Computed values

In₃GaSe₃S in Cm, no. 8, +1.5% uniaxial strain along [001], other dimensions held | rVV10 | lowest Γ-point phonon frequency excluding acoustic modes (imaginary reported as negative) 41.17 cm^-1
CaPtSe₆ in P-1, no. 2 | PBEsol+SOC (remark: doubtful: it includes the strain energy of another functional's geometry) | formation enthalpy -0.44 eV atom⁻¹